With PET-OMat-S (machine-learned potential), we obtain for ordered Ba₀.₅Sr₀.₅Cd₂InGa [No. 38] a shear modulus (Hill average) of 19.34 GPa, a Young's modulus (Hill average) of 49.67 GPa, a Poisson's ratio (Hill average) of 0.284, a longitudinal speed of sound in a polycrystal of 3.171 km/s, a transverse speed of sound in a polycrystal of 1.741 km/s and an elastic Debye temperature of 192.2 K.
Calculations on ScAl2N3 [Imm2] with PET-OMAD-S (machine-learned potential) yield a shear modulus (Hill average) of 70.29 GPa, a Young's modulus (Hill average) of 185.9 GPa, a Poisson's ratio (Hill average) of 0.323, a longitudinal speed of sound in a polycrystal of 8.942 km/s, a transverse speed of sound in a polycrystal of 4.577 km/s and an elastic Debye temperature of 673.9 K.
With PET-OMat-S (machine-learned potential), we obtain for Hf2SeS [Imma] a shear modulus (Hill average) of 45.79 GPa, a Young's modulus (Hill average) of 109.4 GPa, a Poisson's ratio (Hill average) of 0.194, a longitudinal speed of sound in a polycrystal of 3.439 km/s, a transverse speed of sound in a polycrystal of 2.119 km/s and an elastic Debye temperature of 260.6 K.
Calculations on ScPt5S [P4/mmm] with SevenNet-l3i5 (machine-learned potential) yield a shear modulus (Hill average) of 52.70 GPa, a Young's modulus (Hill average) of 145.4 GPa, an elastic constant C11 of 265.4 GPa, an elastic constant C12 of 186.8 GPa, an elastic constant C13 of 151.8 GPa and an elastic constant C33 of 306.8 GPa.
Calculations on trigonal BaSi2 [P-3m1] with PET-OMAD-S (machine-learned potential) yield a shear modulus (Hill average) of 33.72 GPa, a Young's modulus (Hill average) of 83.19 GPa, an elastic constant C11 of 106.2 GPa, an elastic constant C12 of 36.08 GPa, an elastic constant C13 of 32.99 GPa and an elastic constant C33 of 65.35 GPa.
With PET-OMAD-S (machine-learned potential), we obtain for LaRhH₆ [No. 166] (remark: doubtful: it relaxed to a cell whose proportions differ from the given one's by over 8%) a shear modulus (Hill average) of 44.15 GPa, a Young's modulus (Hill average) of 119.5 GPa, an elastic constant C11 of 196.1 GPa, an elastic constant C12 of 105.1 GPa, an elastic constant C13 of 96.45 GPa and an elastic constant C33 of 232.3 GPa.
Calculations on GaAlPBi [No. 156] with PET-OMat-S (machine-learned potential) yield a shear modulus (Hill average) of 21.30 GPa, a Young's modulus (Hill average) of 55.71 GPa, an elastic constant C11 of 84.41 GPa, an elastic constant C12 of 34.74 GPa, an elastic constant C13 of 24.37 GPa and an elastic constant C33 of 99.41 GPa.
With r²SCAN, we obtain for Ga₃BN₂P₂ [No. 115] a shear modulus (Hill average) of 99.01 GPa, a Young's modulus (Hill average) of 243.3 GPa, an elastic constant C11 of 300.5 GPa, an elastic constant C12 of 41.21 GPa and an elastic constant C13 of 105.0 GPa.
With PET-OMAD-S (machine-learned potential), we obtain for In₂S₂Se [No. 109] a shear modulus (Hill average) of 10.97 GPa, a Young's modulus (Hill average) of 27.49 GPa, an elastic constant C11 of 36.61 GPa, an elastic constant C12 of 11.86 GPa, an elastic constant C13 of 9.22 GPa and an elastic constant C33 of 33.68 GPa.
With PET-OMat-S (machine-learned potential), we obtain for ordered Ga₁.₅Al₀.₅PBi [No. 160] a shear modulus (Hill average) of 23.09 GPa, a Young's modulus (Hill average) of 59.68 GPa, an elastic constant C11 of 75.62 GPa, an elastic constant C12 of 30.26 GPa, an elastic constant C13 of 32.32 GPa and an elastic constant C33 of 92.24 GPa.
Calculations on Fe₈CoNi₃ [No. 12] with MEAM (force field) yield a shear modulus (Hill average) of 58.07 GPa, a Young's modulus (Hill average) of 157.2 GPa, a highest zone-centre vibration of the computed cell of 287.9 cm⁻¹, a Poisson's ratio (Hill average) of 0.353, a longitudinal speed of sound in a polycrystal of 5.617 km/s and a transverse speed of sound in a polycrystal of 2.678 km/s.
With MACE-MPA-0 (machine-learned potential), we obtain for Hf₂TaAl [No. 123] a shear modulus (Hill average) of 59.72 GPa, a Young's modulus (Hill average) of 158.4 GPa, an elastic constant C11 of 213.9 GPa, an elastic constant C12 of 111.8 GPa, an elastic constant C13 of 137.3 GPa and an elastic constant C33 of 173.1 GPa.
Calculations on ZrGeO4 [I41/a] (at 5 GPa) with GGA-PBEsol yield a shear modulus (Hill average) of 96.38 GPa, a Young's modulus (Hill average) of 255.7 GPa, an elastic constant C11 of 433.4 GPa, an elastic constant C12 of 191.9 GPa and an elastic constant C13 of 154.1 GPa.
Calculations on Nb₃Sb [No. 223] (at a pressure of 8 GPa) with r²SCAN yield a shear modulus (Hill average) of 101.0 GPa, a Young's modulus (Hill average) of 261.9 GPa, an elastic constant C11 of 387.4 GPa, an elastic constant C12 of 128.9 GPa, an elastic constant C44 of 85.54 GPa and a Poisson's ratio (Hill average) of 0.297.
With PET-MAD-S 1.6 (machine-learned potential), we obtain for LaZnGa₂Al₄ [No. 123] a shear modulus (Hill average) of 38.54 GPa, a Young's modulus (Hill average) of 99.67 GPa, an elastic constant C11 of 118.2 GPa, an elastic constant C12 of 52.57 GPa, an elastic constant C13 of 56.38 GPa and an elastic constant C33 of 164.8 GPa.
Calculations on NbMo₃CN [No. 44] with SevenNet-0 (machine-learned potential) yield a shear modulus (Hill average) of 100.2 GPa, a Young's modulus (Hill average) of 265.7 GPa, a Poisson's ratio (Hill average) of 0.325, a longitudinal speed of sound in a polycrystal of 6.656 km/s, a transverse speed of sound in a polycrystal of 3.388 km/s and an elastic Debye temperature of 482.1 K.
With GGA-PBEsol, we obtain for ReO3-type CaHfF₆ a shear modulus (Hill average) of 24.40 GPa, a Young's modulus (Hill average) of 64.70 GPa, an elastic constant C11 of 162.5 GPa, an elastic constant C12 of 11.69 GPa and an elastic constant C44 of 8.67 GPa.
With PET-OMAD-S (machine-learned potential), we obtain for hexagonal diamond Si [No. 194] a shear modulus (Hill average) of 49.81 GPa, a Young's modulus (Hill average) of 125.1 GPa, an elastic constant C11 of 157.7 GPa, an elastic constant C12 of 57.97 GPa, an elastic constant C13 of 37.96 GPa and an elastic constant C33 of 186.2 GPa. Experimentally, Si (Fd-3m) has a shear modulus of 67 GPa (polycrystal, 298 K) and a Young's modulus of 162 GPa.
With PET-MAD-S 1.6+D3(BJ) (machine-learned potential), we obtain for ordered Cd₀.₆₂₅Hg₀.₃₇₅S [No. 156] a shear modulus (Hill average) of 13.02 GPa, a Young's modulus (Hill average) of 36.46 GPa, an elastic constant C11 of 80.28 GPa, an elastic constant C12 of 55.56 GPa, an elastic constant C13 of 46.30 GPa and an elastic constant C33 of 90.45 GPa.
With GGA-PBEsol, we obtain for CdHg₅Te₆ [No. 157] a shear modulus (Hill average) of 13.58 GPa, a Young's modulus (Hill average) of 36.73 GPa, a highest zone-centre vibration of the computed cell of 147.4 cm⁻¹, an energy of mixing from CdTe and HgTe in the P63mc structure of 2.058 meV/atom, a Poisson's ratio (Hill average) of 0.352 and a longitudinal speed of sound in a polycrystal of 2.809 km/s.
With EAM (force field), we obtain for Co₂Ni₄Pt₃ [No. 12] a shear modulus (Hill average) of 57.98 GPa, a Young's modulus (Hill average) of 157.6 GPa, a highest zone-centre vibration of the computed cell of 279.4 cm⁻¹, an energy of mixing from Ni2Pt and Co2Pt in the P-3m1 structure of 1.224 meV/atom, a Poisson's ratio (Hill average) of 0.359 and a longitudinal speed of sound in a polycrystal of 4.299 km/s.
Calculations on MgZn₂SeTeS [No. 8] with r²SCAN yield a shear modulus (Hill average) of 23.66 GPa, a Young's modulus (Hill average) of 62.26 GPa, a Poisson's ratio (Hill average) of 0.316, a longitudinal speed of sound in a polycrystal of 4.460 km/s and a transverse speed of sound in a polycrystal of 2.314 km/s.
Calculations on ordered Cd₀.₇₅Hg₀.₂₅S₀.₂₅Se₀.₂₅Te₀.₅ [No. 38] with Stillinger-Weber (force field) yield a shear modulus (Hill average) of 22.23 GPa, a Young's modulus (Hill average) of 57.84 GPa, a highest zone-centre vibration of the computed cell of 332.6 cm⁻¹, an energy of mixing from Hg4SSeTe2 and Cd4SSeTe2 in the Amm2 structure of -3.103 meV/atom, a Poisson's ratio (Hill average) of 0.301 and a longitudinal speed of sound in a polycrystal of 3.525 km/s.
Calculations on SrSiO3 [P212121] with rigid-ion Morse (force field) yield a shear modulus (Hill average) of 22.81 GPa, a Young's modulus (Hill average) of 57.59 GPa, a Poisson's ratio (Hill average) of 0.262, a longitudinal speed of sound in a polycrystal of 4.406 km/s, a transverse speed of sound in a polycrystal of 2.501 km/s and an elastic Debye temperature of 336.4 K.
With PET-OMAD-S (machine-learned potential), we obtain for ordered CdSnAsP₀.₅Sb₀.₅ [No. 5] a shear modulus (Hill average) of 24.12 GPa, a Young's modulus (Hill average) of 62.78 GPa, a highest zone-centre vibration of the computed cell of 315.6 cm⁻¹, an energy of mixing from Cd2Sn2As3Sb and Cd2Sn2P3Sb in the C2 structure of -3.256 meV/atom, a Poisson's ratio (Hill average) of 0.301 and a longitudinal speed of sound in a polycrystal of 3.909 km/s.
With MACE-MPA-0 (machine-learned potential), we obtain for ZrTaNb₂N₄ [No. 25] a shear modulus (Hill average) of 166.0 GPa, a Young's modulus (Hill average) of 425.2 GPa, a Poisson's ratio (Hill average) of 0.281, a longitudinal speed of sound in a polycrystal of 7.546 km/s, a transverse speed of sound in a polycrystal of 4.167 km/s and an elastic Debye temperature of 618.6 K.
With PET-OMat-S (machine-learned potential), we obtain for MgCu2PbTe4 [I-42m] a shear modulus (Hill average) of 12.69 GPa, a Young's modulus (Hill average) of 34.49 GPa, an elastic constant C11 of 50.85 GPa, an elastic constant C12 of 34.45 GPa, an elastic constant C13 of 35.29 GPa and an elastic constant C33 of 53.53 GPa.
With MACE-MPA-0 (machine-learned potential), we obtain for Pt₅Ga [No. 12] a shear modulus (Hill average) of 49.18 GPa, a Young's modulus (Hill average) of 137.3 GPa, a Poisson's ratio (Hill average) of 0.396, a longitudinal speed of sound in a polycrystal of 3.910 km/s, a transverse speed of sound in a polycrystal of 1.620 km/s and an elastic Debye temperature of 219.2 K.
With DFT-LDA, we obtain for Hg₃Ag [No. 65] (remark: doubtful: it relaxed to a cell whose proportions differ from the given one's by over 8%) a shear modulus (Hill average) of 32.84 GPa, a Young's modulus (Hill average) of 91.99 GPa, a Poisson's ratio (Hill average) of 0.401, a longitudinal speed of sound in a polycrystal of 3.498 km/s, a transverse speed of sound in a polycrystal of 1.423 km/s and an elastic Debye temperature of 182.5 K.
Calculations on TaMoPt6 [P-6m2] with SevenNet-0 (machine-learned potential) yield a shear modulus (Hill average) of 45.72 GPa, a Young's modulus (Hill average) of 129.0 GPa, an elastic constant C11 of 295.1 GPa, an elastic constant C12 of 209.1 GPa, an elastic constant C13 of 208.7 GPa and an elastic constant C33 of 318.3 GPa.
With PET-OMAD-S (machine-learned potential), we obtain for MoCuZn [No. 99] a shear modulus (Hill average) of 32.33 GPa, a Young's modulus (Hill average) of 90.81 GPa, an elastic constant C11 of 255.4 GPa, an elastic constant C12 of 127.0 GPa, an elastic constant C13 of 123.4 GPa and an elastic constant C33 of 186.4 GPa.
With MACE-MPA-0 (machine-learned potential), we obtain for CrCu₃Te₂Se₂ [No. 35] a shear modulus (Hill average) of 14.42 GPa, a Young's modulus (Hill average) of 36.11 GPa, a highest zone-centre vibration of the computed cell of 294.8 cm⁻¹, an energy of mixing from CrCu3Se4 and CrCu3Te4 in the P-43m structure of -5.233 meV/atom, a Poisson's ratio (Hill average) of 0.252 and a longitudinal speed of sound in a polycrystal of 2.824 km/s.